First-principles data

Q: What does r2SCAN give for beryllium volume diffusion in crystalline fcc rhodium (remark: this method missed its lab check)?
A: The Be_Rh–V_Rh pair migration barrier is 1.21 eV and the migration barrier of the Be interstitial or interstitialcy is 2.32 eV.